Computed values

Within HSE06 hybrid DFT, O_i in the interfacial region of SiO₂ on Si(110) (1.2 Å into the Si from interface 2, bonded to 2 Si at charge 0, bonded to 2 Si at charge -2) (remark: one site in one model; a metastable level; its rebonding leaves an atom further out short of a bond; a charge may be bound only by the small cell; this method missed its lab check) is found to have a vertical level above valence band of Si (charge -1 to -2) of 1.30 eV, a relaxation energy after the vertical transition (charge -1 to -2) of 0.27 eV, a vertical level above valence band of Si (charge -2 to -1) of 0.78 eV, a relaxation energy after the vertical transition (charge -2 to -1) of 0.26 eV and a mass-weighted displacement ΔQ between the charge states (-1/-2) of 1.8 amu^½ Å.
a near-interface Si vacancy in HfSiO₄/Si(001) (1.8 Å into the Si from interface 1, the upper (001) face of Si against HfSiO4, at a site bonded to 4 Si) was studied in HSE06 hybrid DFT (remark: one site in one model; a nearby site is lower; a lower state of another sort isn't counted; the defect moves or rebonds away from this site; this method missed its lab check), where its vertical level above valence band of Si (charge +2 to +1) equals 0.23 eV, its relaxation energy after the vertical transition (charge +2 to +1) equals 0.22 eV and its mass-weighted displacement ΔQ between the charge states (+2/+1) equals 2.6 amu^½ Å.